First-principles data

BaAgAlGe₂ in I4̄m2 / HSE / density of electronic states g(E) within roughly 0.4 eV on either side of the Fermi level 0.239 states/eV per atom
Mg3Hf2ZrNi3 in Amm2 / r²SCAN / volume per atom 16.9 A^3/atom
La5PSe4 in I4/mmm, (110) surface, 9.0 Å film / GGA-PBEsol / E_surf 0.59 J/m²
Al6C3N2 in R-3m, Be substituting for Al (next to 1 N), 1 in 24 / vdW-DF-cx (remark: doubtful: it includes the strain energy of another functional's geometry) / substitutional energy -0.14 eV
Bi₅SbSe₃Te₆ in Cm / r²SCAN+D3(BJ) / E_form -0.30 eV/atom
Zr2CuZn6, (0001) film, about 11 Å thick (on the ordered crystal's own axes), with Hg for the outermost Zn / r²SCAN-L / density of electronic states g(E) within roughly 0.2 eV on either side of the Fermi level 0.702 states/eV per atom
TiAl₃ in I4/mmm / TM / density of electronic states g(E) within roughly 0.4 eV on either side of the Fermi level 0.378 states/eV per atom
Ir₃InB in Pm3̄m, Va_B×, 40-atom cell, from the pure elements / PET-MAD-S 1.6 (machine-learned potential) / formation energy 0.55 eV
Rb₂HfCl₆, (101̄1) slab, about 12 Å thick ({111} on the underlying cubic axes), with K for the outermost Rb / HSE12 (remark: doubtful: the cells may differ in a second way, such as a distortion that only some of them made, so their differences needn't come from the stated change) / calculated min. direct gap 6.127 eV
Zr4Co in Ibam, (110) surface, 10.9 Å film / HSE / vacuum work function 3.09 eV
Ba₂FeNbO₆ in Fm3̄m, Va_Nb×, 40-atom cell, from the pure elements / LAK (remark: not the ground state; doubtful: it includes the strain energy of another functional's geometry) / formation energy 12.28 eV
SrNbO3 in I4/mcm / MS-B86bl / density of electronic states g(E) within roughly 0.4 eV on either side of the Fermi level 0.250 states/eV per atom